Simulation summary

According to r²SCAN, the YOS(100) surface (space group No. 64) (remark: may be polar) has a surface energy of 1.9 J/m2. At the r2SCAN+rVV10 level, the CuAlSnS4(001) surface (space group No. 74) shows a surface energy of 0.7 J/m2. At the r²SCAN level, the HfZrIr(311) surface (space group No. 69) shows a surface energy of 2.0 J/m2. According to r²SCAN, the Hf5Hg3(103) surface (space group No. 123) has a surface energy of 1.7 J/m2. At the r2SCAN+rVV10 level, the Zr2Ag3(001) surface (space group No. 129) shows a surface energy of 1.7 J/m2. At the r2SCAN+rVV10 level, the Y3AlO(221) surface (space group No. 221) shows a surface energy of 1.4 J/m2. According to r²SCAN, the Nb3Si(112) surface (space group No. 82) has a surface energy of 2.4 J/m2. According to r²SCAN, the PtAg6(11-20) surface (space group No. 166) has a surface energy of 1.0 J/m2. According to r²SCAN, the (012) surface of Ni3PdSn4 (space group P21/m) (no spin) has a surface energy of 1.2 J/m2. According to r2SCAN+rVV10, the CuCdInSe3(106) surface (space group No. 122) has a surface energy of 0.6 J/m2. According to r²SCAN, the ordered CdTe0.2Se0.8(11-26) surface (space group No. 160) has a surface energy of 0.5 J/m2. At the r²SCAN level, the (010) surface of Sr2Zn3O5 (space group Immm) shows a surface energy of 0.8 J/m2.